Q: What does HSE06-D3(BJ)//r2SCAN+rVV10 give for the reaction HfCl3* → HfCl2* + Cl* (further dissociation; following HfCl4 → HfCl3* + Cl*; the grafted Hf is bonded to two O of the surface) on bare HfO$_2$(-111) slab of the monoclinic polymorph (periodic surface cell, 1.31 nm²) (remark: not checked against measurements)?
A: The E$_a$ from the start of the path is 0.57 eV, the reverse reaction barrier is 0.12 eV and the overall kinetic barrier (largest cumulative energy climb between any state and a later one) is 0.57 eV.